unimolecular decomposition of NbF5(OH2)(g) to NbF4(OH2)(g) and F(g)
functional: PBE0-D3(BJ)//ωB97X-D3(BJ)
remark: not checked against measurements
D_0: 5.24 eV

Pt monomer on monolayer WSe2
functional: r2SCAN+rVV10
shortest adatom–Se bond length at the saddle point of the hop with the lowest activation energy: 2.42 angstrom
adatom z coordinate at the saddle point of the easiest hop, with the clean surface's topmost atom at z = 0: 1.64 angstrom
Bader charge at the saddle point for the most favorable hop: -0.10 e
magnitude of the Hirshfeld atomic spin population N↑ − N↓ of the adatom at the easiest hop's saddle point: 0.00 μB

dissociative electron capture by gaseous CH2(SiH3)2 to form the CH2SiH3⁻ anion and neutral SiH3, parent molecule: 1,3-disilapropane
functional: ωB97M-V//ωB97X-D3(BJ)
remark: not checked against measurements
thermochemical reaction threshold ΔE(0 K): 2.75 eV

AlPd (110) surface (#198), outer planes as cut: Al/Al/AlPd/Pd at depths of 0.0/0.4/1.1/1.8 Å
functional: optB88-vdW//rev-vdW-DF2
remark: not checked against measurements
WF: 4.30 eV

defect complex of an oxygen vacancy and an added fluorine atom near the a-Al2O3/a-In3GaZn2O8 heterointerface, 2.6 Å into the amorphous In3GaZn2O8 from interface 1
functional: HSE06
remark: one site in one model; not checked against measurements
F binding energy at fixed charge state q = +1 (free-atom reference, positive = bound): 5.16 eV
binding energy Eb referenced to an isolated F atom, positive for a bound state, for the Fermi level at the conduction band minimum of amorphous In3GaZn2O8: 4.91 eV

NH2NH adsorbed on Ru(0001) precovered with 1.3 dmbd per nm², 1.59 nm² cell, dmbd: 2,3-dimethylbutadiene
functional: rev-vdW-DF2
remark: this method missed its lab check on clean surfaces; the clean surface's cell may differ in width
change in adsorbate binding energy from the clean surface (positive = weakened, negative = strengthened): 0.24 eV

amorphous oxide of In and Ga in the atomic ratio 3:1, O atom (bonded to 2 In and 1 Ga; 2.48 Å from the defect) at interstitial H (charge -1; as H on metal; nearest metals Ga at 1.7 Å, In at 1.7 Å, Ga at 2.6 Å, In at 2.9 Å and In at 3.4 Å)
functional: HSE06 on r2SCAN geometries
remark: such values missed their lab check; a learned potential made the glass; usually not the lowest form at this charge; includes a lasting rearrangement of the glass
¹⁷O quadrupole coupling C_Q (eQV_zz/h): 5.93 MHz

bare Cu(111), reaction [CH3O3S]* + Ru(tmm)(CO)3 → [CH3O3S]Ru(tmm)(CO)2* + CO (Ru(tmm)(CO)3 = tricarbonyl(trimethylenemethane)ruthenium) at a full inhibitor layer of methanesulfonic acid (bound by MeSO3H → CH3SO3* + ½ H2; 5.4 per nm²), less one molecule per cell,, 1.48 nm² cell, gas at 10 Pa
functional: transition-state theory on rev-vdW-DF2//r2SCAN+rVV10
remark: not checked against measurements; the reference layer relaxed to a lower form; with estimated vibrations
log10 of net reaction events per site per second at 150 °C, disregarding competing reactions: -16.2
log10 of net reaction events per site per second at 250 °C, disregarding competing reactions: -13.2
log10 of net reaction events per site per second at 350 °C, disregarding competing reactions: -11.2